| Formula | Space group | System | Functional | Remark | Result |
|---|---|---|---|---|---|
| orthorhombic potassium manganese fluoride | Pnma, no. 62 | Cd_Mn, 1 in every 8 substituted | hybrid DFT (HSE06) | not the ground state; doubtful: two programs disagree under PBEsol | substitution energy E_sub 1.92 eV |
| B2 IrAl | Pm-3m | V substituting for Ir, 1 in 16 | PBEsol+SOC | - | electronic density of states near the Fermi level (within about 0.4 eV) 0.259 states/eV per atom; M_tot per cell 2.96 μB; maximum local spin moment 2.086 μB; highest atom-resolved orbital moment m_L in absolute value 0.014 μB |
| Hf2ZrTiSe8 | C2/m, no. 12 | 2D sheet, 2L | PET-OMAD-S+D3(BJ) (machine-learned potential) | - | cleavage energy 0.81 J/m2 |
| L12 PdCu3 | - | Au_Cu, 8.33% Au doping | r²SCAN+SOC | - | electronic density of states near the Fermi level (within about 0.4 eV) 0.337 states/eV per atom |
| NbMn4In | F-43m | Pb substituting for In, 1 in 4 | DFT (PBEsol) | - | substitution energy E_sub 1.16 eV |
| Hf2TiO6 | P42/mnm, no. 136 | - | DFT (LDA) | doubtful: it includes the strain energy of another functional's geometry | formation energy from the elements -3.75 eV per atom |
| Ti3Ta2NbRu6 | P4mm, no. 99 | Nb_Ti^0 (site 1 of 3), pure-element reservoirs, 24-atom supercell | AM05 | doubtful: it includes the strain energy of another functional's geometry | formation energy E_f 1.29 eV |
| Ba2TaO4 | I4/mmm, no. 139 | - | DFT (r2SCAN) | - | a 4.086 angstrom; unit-cell parameter c 13.43 angstrom; ρ_calc 7.699 g/cm³; average distance from each atom to its closest neighbor 2.219 angstrom; closest atom–atom distance 2.026 angstrom |